| compound | symmetry | case | method | remark | result |
|---|---|---|---|---|---|
| Si(100)-(2×1):H (one H per dimer atom) | - | reaction Si-H* + MgCp2 → Si-C5H5* + MgH(C5H5) (ligand's swap with surface hydrogen), 1.18 nm² surface cell | HSE06-D3(BJ)//r2SCAN+rVV10 with a ωB97M-V cluster correction | not checked against measurements | barrier height ΔE‡ referenced to the adsorbed reactant state 1.60 eV; E$_{TS}$ relative to the separated reactants 1.02 eV; reverse activation barrier E$_a$,r with respect to the adsorbed products 0.36 eV; overall barrier E$_b$ (biggest climb from any state to a downstream state, up to and including desorption) 1.63 eV |
| amorphous In-Ga-Zn-O (In:Ga:Zn = 1:4:1) | - | 12 O atoms (those within 4 Å of the defect) at an O vacancy holding one H (charge +1; as H on metal; the missing O was bonded to 3 Ga; nearest metals Ga at 1.7 Å, Ga at 1.9 Å, Ga at 2.4 Å, Ga at 3.6 Å and Ga at 3.8 Å) | r2SCAN | not checked against measurements; a learned potential made the glass; without the cell's charged background, about 0.2 eV higher per unit of positive charge | average initial-state O 1s BE shift vs. the same atoms in the defect-free cell 0.27 eV |
| amorphous indium zinc oxide with an atomic In:Zn ratio of 1:1 | - | O atom (bonded to 2 In and 1 Zn; 3.29 Å from the defect) at interstitial H (charge -1; as H on metal; nearest metals In at 1.8 Å, In at 2.7 Å, Zn at 2.9 Å, In at 2.9 Å and Zn at 3.5 Å) | r2SCAN | such values missed their lab check; a learned potential made the glass; the structure isn't a minimum in HSE06; usually not the lowest form at this charge | C_Q(¹⁷O) 5.39 MHz; quadrupolar asymmetry parameter η$_Q$ 0.16 |
| EtSH adsorbed on bare diamond(100), with symmetric dimers (2×1) | - | coverage 0.99 × 10¹⁴ cm⁻², molecular state | HSE06-D3//r2SCAN+rVV10 | the same calculation in r2SCAN+rVV10 missed its lab check; at best metastable, as a reacted form is lower in r2SCAN+rVV10 | ΔE$_{ads}$ (negative means binding) -0.49 eV |
| gaseous AlF3(thf) | - | name: trifluoro(tetrahydrofuran)aluminium | G0W0@ωB97X-D3(BJ)//ωB97X-D3(BJ) | not checked against measurements | IE of occupied level 2, numbered from the top with degenerate levels merged 13.5 eV; IE of occupied level 3, numbered from the top with degenerate levels merged 13.7 eV; IE of occupied level 4, numbered from the top with degenerate levels merged 14.1 eV; IE of occupied level 5, numbered from the top with degenerate levels merged 14.1 eV; IE of occupied level 6, numbered from the top with degenerate levels merged 14.2 eV; IE of occupied level 7, numbered from the top with degenerate levels merged 14.5 eV |
| interstitial Sr atom in organosilicate glass (SiCOH) with one methyl per three Si atoms | - | +1 charge state, Fermi level at the middle of the gap, averaged over supercells using the most stable site in each | r2SCAN+rVV10 on r2SCAN geometries | not checked against measurements; the glass is a bond-switching model | E$_{sol}$ (ref. bulk Sr) -0.81 eV; solution energy relative to a free strontium atom -2.79 eV |
| amorphous indium gallium oxide with an atomic In:Ga ratio of 1:2 | - | Ga atom (bonded to 5 O; 3.37 Å from the defect) at an O vacancy with one H 4.3 Å away (charge +1; as H on metal; the missing O was bonded to 1 In and 2 Ga; the metals nearest to the vacant site are Ga at 1.9 Å, In at 2.0 Å, Ga at 2.3 Å, In at 2.9 Å and Ga at 3.5 Å) | r2SCAN | such values missed their lab check; a learned potential made the glass | ⁷¹Ga NMR quadrupolar coupling parameter C_Q 13.9 MHz; quadrupolar asymmetry parameter η$_Q$ 0.44 |
| HfZrO4 | Pc | Ta on Hf's site next to interstitial O, polar orthorhombic phase, Hf and Zr in alternate (001) planes, charge -2, spin 1/2, about C1 symmetry, nucleus: Zr with 7 O at 2.03 to 2.30 Å, 3.42 Å from the atom with the most spin | PBEsol on HSE06 geometries | not checked against measurements | ⁹¹Zr quadrupole coupling constant C$_Q$ 33.3 MHz |
| α-cristobalite SiO2(101) with 4.9 NH2 per nm² | - | surface N atom (bonded to 2 H and Si, and to Zr of the adsorbate; 0.4 Å below the adsorbate-free surface's top heavy atom) beside the adsorbed product of the step N-H* + Zr(NMe2)4 → N-Zr(NMe2)3* + HNMe2, coverage 0.61 per nm² | r2SCAN ΔSCF on r2SCAN+rVV10 geometries | its lab check passed, but had no case like this; one of several forms of this termination; the surface is metastable, as it has a lower form; the product may have lower forms | N 1s binding energy (referenced to the vacuum level of the adsorbate-free surface, calibrated to one measured line) 403.37 eV |
| near-interface Hf-O bond (regular, non-defective) in the HfO$_2$/GaAs(110) stack | - | 1.8 Å into the amorphous HfO2 from interface 1, the upper (110) face of GaAs against HfO2, total charge 0, reaction: Hf-O + H2 → Hf-H + H-O | r2SCAN | one path at one site in one model; not checked against measurements | TS energy referenced to the separated reactants, neutral site and gas-phase H$_2$ 1.54 eV |
| W at the Σ3 (112)[1-10] symmetric tilt grain boundary in fcc Cu | - | one solute atom per 0.63 nm² | r2SCAN | not checked against measurements | ΔE$_{seg}$,FS from substitutional bulk Cu, minimum-energy site on either fracture surface, negative if bound -0.08 eV |
| bare (10$\bar{1}$0) facet of hexagonal wurtzite ZnO | - | F atom (in F5Mo; bonded to Mo, and to Zn of the surface; F-Mo 2.01 Å, F-surface Zn 1.94 Å) of reacted MoF6 (split into F5MoO (with O from the slab, on Zn) and F (on Zn)), θ = 0.75 nm⁻² | r2SCAN+rVV10 | other products may be lower | height above the topmost non-hydrogen atom of the adsorbate-free surface 1.8 angstrom |
| amorphous In-Ga oxide (In:Ga = 1:1) | - | O atom (bonded to 3 In; 3.56 Å from the defect) at interstitial H (charge -1; as a hydroxyl; nearest metals Ga at 2.3 Å, In at 2.6 Å, In at 2.7 Å, Ga at 2.7 Å and Ga at 2.7 Å) | r2SCAN | not checked against measurements; a learned potential made the glass; metals trap two of the electrons, and in HSE06 such forms are almost never as stable as charge +1; includes a lasting rearrangement of the glass; without the cell's charged background, about 0.2 eV higher per unit of positive charge; with the core hole its sign may differ | initial-state oxygen 1s core-electron binding energy minus its mean value in the film without defects -0.24 eV; initial-state contribution to the O 1s binding energy shift, referenced to the same atom with no defect present 0.18 eV |
| hydrogen-terminated Si(001)-2×1 surface, in-plane strain +1.5% (positive = tensile) | - | neutral S atom on Si's site, surface cell area 2.44 nm² | HSE06-D3(BJ)//r2SCAN+rVV10 | r2SCAN+rVV10 missed its lab check; its electronic state is in doubt; may include the trapping of the dopant's carrier | energy change on moving the atom from the ninth to the fourth layer, beneath a dimer row -0.11 eV; segregation energy from the ninth to the sixth atomic layer, negative if favourable -0.06 eV; ΔE$_{seg}$(9→1), site H lost to the gas phase as ½ H$_2$, negative = favourable -1.38 eV |
| GaN(11$\bar{2}$0), otherwise clean | - | reaction NH3(g) + Cl* → NH2* + HCl(g) (exchange with a surface group; the molecule's H atom bonds to the surface group's Cl atom, and the rest of the molecule stays on the surface) at a surface Ga atom, H* on a neighboring N, 1.14 nm² periodic cell | rev-vdW-DF2//r2SCAN+rVV10 | not checked against measurements | E$_{ads}$ before reaction (negative = bound) -1.82 eV; overall reaction energy ΔE (isolated reactants → isolated products) 0.84 eV |
| otherwise clean InAs(001)-β2(2×4) | - | reaction CH3* + H* → CH4(g) (recombinative desorption) at a threefold atom at the trench's edge and the dimer atom that it bears (In-CH3 and As-H), 2.96 nm² cell | transition-state theory on rev-vdW-DF2//r2SCAN+rVV10 | r2SCAN+rVV10 missed its lab check on barriers; a higher saddle may lie on the way | log10 of the rate coefficient for crossing the barrier, in s⁻¹, at 400 °C 2.1; log10 of the rate coefficient for crossing the barrier, in s⁻¹, at 550 °C 4.2; log10 of the rate coefficient for crossing the barrier, in s⁻¹, at 700 °C 5.5 |